| Compound | System | Functional | Remark | Infrared intensity per cell for polarization perpendicular to the surface [km/mol] |
|---|---|---|---|---|
| α-cristobalite SiO2(101) surface with 4.9 single silanol groups per nm² | band of the O-H stretch of hydrogen-bonded OH bonded to Si (the lower in wavenumber of 2 such; one mode per cell) at the reacting site after the step O-H* + SiPh(OMe)3 → O-SiPh(OMe)2* + MeOH, 1.6 nm² surface cell | rev-vdW-DF2 | not checked against measurements; the product may have lower forms | 270 |
| (0001) surface of β-Si3N4 bearing 6.0 NH2 and 6.0 NH per square nanometer | band of the antisymmetric N-H stretch of hydrogen-bonded NH2 bonded to N (mixed with the N-H stretch of NH bonded to Mo and N; one mode per cell) at the reacting site after the step N-MoF5* + N2H4 → N-MoF4(NHNH2)* + HF (earlier: MoF6 binds at N-H and loses F as HF; one surface proton had also moved), 1.5 nm² surface cell | rev-vdW-DF2 | not checked against measurements; the product may have lower forms | 0.2 |
| clean Si(111)-2×2 with adatoms | band of the bend of SiH bonded to four Si (2 modes per cell) at the reacting site after the step BH3(g) → BH2* + H* (at an adatom and the nearest rest atom (bare Si and bare Si)), 1.5 nm² cell | rev-vdW-DF2 | not checked against measurements; the product may have lower forms | 0.1 |